{"formula": "yttrium iron carbide Y₂FeC₂", "sg": "C2/m", "case": "(001) surface, film thickness 11.3 Å", "xc": "MACE-MPA-0 (machine-learned potential)", "surface energy per unit area [J m-2]": 1.8}
{"formula": "TaMo₅ intermetallic", "sg": "P3̄m1", "case": "(101̄0) surface, film thickness 3.9 Å", "xc": "HSE", "remark": "doubtful: it includes the strain energy of another functional's geometry", "surface energy per unit area [J m-2]": 3.3}
{"formula": "barium platinum aluminum phosphide Ba₂Pt₆AlP", "sg": "R3̄m", "case": "(112̄0) surface, film thickness 13.1 Å", "xc": "MACE-MPA-0 (machine-learned potential)", "surface energy per unit area [J m-2]": 1.0}
{"formula": "calcium iridium aluminum silicide Ca₃IrAl₃Si₂", "sg": "P6̄2m", "case": "(101̄0) surface, film thickness 5.9 Å", "xc": "rev-vdW-DF2", "remark": "doubtful: it includes the strain energy of another functional's geometry", "surface energy per unit area [J m-2]": 1.3}
{"formula": "Co₂Ni₃ intermetallic", "sg": "I4/mmm", "case": "(110) surface, film thickness 5.2 Å", "xc": "WC", "remark": "doubtful: it includes the strain energy of another functional's geometry", "surface energy per unit area [J m-2]": 3.2}
{"formula": "RbLiBr2", "sg": "Immm", "case": "(001) surface, 7.7 Å film", "xc": "r²SCAN+rVV10", "remark": "doubtful: it includes the strain energy of another functional's geometry", "surface energy per unit area [J m-2]": 0.3}
{"formula": "PtPd₅ intermetallic", "sg": "C2/m", "case": "(010) surface, film thickness 8.2 Å", "xc": "r²SCAN", "surface energy per unit area [J m-2]": 1.8}
{"formula": "strontium iridium germanide SrIr₂Ge₂", "sg": "I4/mmm", "case": "(100) surface, film thickness 4.2 Å", "xc": "HISS", "remark": "doubtful: it includes the strain energy of another functional's geometry", "surface energy per unit area [J m-2]": 1.6}
{"formula": "AgSbS", "sg": "Pnma", "case": "(100) surface, 6.2 Å film", "xc": "r²SCAN+D3(BJ)-ATM", "surface energy per unit area [J m-2]": 0.4}
{"formula": "YMn₂Ga₄ intermetallic", "sg": "I4/mmm", "case": "(101) surface, film thickness 4.0 Å", "xc": "PET-OMat-S (machine-learned potential)", "surface energy per unit area [J m-2]": 1.1}
{"formula": "Ca₃Zn₂Ga intermetallic", "sg": "P4/mmm", "case": "(110) surface, film thickness 5.1 Å", "xc": "r²SCAN", "surface energy per unit area [J m-2]": 0.7}
{"formula": "(110) beta-RbCuC₂ surface", "case": "film thickness 9.5 Å", "xc": "HSE", "surface energy per unit area [J m-2]": 0.1}
{"formula": "(100) ordered CdS₀.₄Se₀.₆ surface", "sg": "Imm2", "case": "film thickness 4.2 Å", "xc": "GGA-PBEsol", "surface energy per unit area [J m-2]": 0.3}
{"formula": "(100) CuIn₂AsTe₂ surface", "sg": "I4̄m2", "case": "film thickness 4.4 Å", "xc": "r²SCAN", "surface energy per unit area [J m-2]": 0.4}
{"formula": "Zr3Fe2Rh", "sg": "P4/mmm", "case": "(110) surface, 9.0 Å film", "xc": "HSE", "remark": "doubtful: it includes the strain energy of another functional's geometry", "surface energy per unit area [J m-2]": 1.7}
{"formula": "TiNbNi", "sg": "Ima2", "case": "(010) surface, 12.1 Å film", "xc": "optB86b-vdW", "remark": "doubtful: it includes the strain energy of another functional's geometry", "surface energy per unit area [J m-2]": 2.5}
{"formula": "lead cadmium tin selenide Pb₂CdSnSe₄", "sg": "R3m", "case": "(112̄0) surface, film thickness 10.5 Å", "xc": "LDA", "remark": "doubtful: it includes the strain energy of another functional's geometry", "surface energy per unit area [J m-2]": 0.5}
{"formula": "scandium silver aluminum germanide Sc₃AgAl₃Ge₂", "sg": "P6̄2m", "case": "(101̄0) surface, film thickness 17.5 Å", "xc": "vdW-DF3-opt2", "remark": "doubtful: it includes the strain energy of another functional's geometry", "surface energy per unit area [J m-2]": 1.3}
{"formula": "zirconium manganese germanide ZrMn₆Ge₆", "sg": "P6/mmm", "case": "(101̄1) surface, film thickness 11.5 Å", "xc": "PET-OMat-S (machine-learned potential)", "surface energy per unit area [J m-2]": 1.5}
{"formula": "yttrium indium selenide Y₅InSe₄", "sg": "I4/m", "case": "(001) surface, film thickness 8.7 Å", "xc": "GGA-PBEsol", "surface energy per unit area [J m-2]": 0.7}
{"formula": "(010) ordered SnS₀.₅Te₀.₅ surface", "sg": "Pmc2₁", "case": "film thickness 13.8 Å", "xc": "LDA", "remark": "doubtful: it includes the strain energy of another functional's geometry", "surface energy per unit area [J m-2]": 0.3}
{"formula": "calcium nickel aluminum silicide Ca₃NiAl₃Si₂", "sg": "P6̄2m", "case": "(101̄0) surface, film thickness 11.8 Å", "xc": "PET-OMat-S (machine-learned potential)", "surface energy per unit area [J m-2]": 1.0}
{"formula": "Nb2Ru3In", "sg": "P4/mmm", "case": "(110) surface, 9.0 Å film", "xc": "PET-OMAD-S (machine-learned potential)", "surface energy per unit area [J m-2]": 1.8}
{"formula": "MgGa₃ intermetallic", "sg": "Pm3̄m", "case": "(111) surface, film thickness 11.9 Å", "xc": "r²SCAN", "surface energy per unit area [J m-2]": 0.5}